{"formula": "gaseous S(OH)(OtBu)", "case": "name: (tert-butoxo)(hydroxo)sulfur", "xc": "ωB97X-D3(BJ)", "shortest S-O distance (center to ligand) [Å]": 1.619, "longest S-O distance (center to ligand) [Å]": 1.645, "O-S-O angle [degrees]": 104}